DFT results

crystal	space group	method	electron-phonon coupling λ in r2SCAN
Hf<sub>3</sub>TiNbN<sub>5</sub>	Cm, no. 8	linear response in r²SCAN	0.88
SmAgBi<sub>2</sub>	P4/nmm, no. 129	linear response in r²SCAN	0.39
YScAl<sub>6</sub>	P4/mmm, no. 123	linear response in r²SCAN	0.24
Ti<sub>4</sub>TaS<sub>5</sub>	P-6m2, no. 187	linear response in r²SCAN	0.30
ZrTi<sub>2</sub>Nb<sub>4</sub>In	P4/mmm, no. 123	linear response in r²SCAN	0.93
MgBeBN	P-3m1, no. 164	linear response in r²SCAN	0.60
LiCuBe6Al	I41md	linear response in r²SCAN	0.39